DFT results

Crystal, Case, Theory, Remark, Average strontium Born charge along a [e], Site-averaged b-axis Born effective charge of strontium [e], Average Born effective charge of Sr along the c axis [e], Average titanium Born charge along a [e], Site-averaged b-axis Born effective charge of titanium [e], Average Born effective charge of Ti along the c axis [e]
SrTiO3 perovskite, "(001) film at 0% biaxial strain, space group Cc, pseudocubic axes a ≤ b", PBEsol on r2SCAN+rVV10 geometries, not checked against measurements; its symmetry isn't settled, 2.54, 2.54, 2.55, 7.12, 7.12, 7.14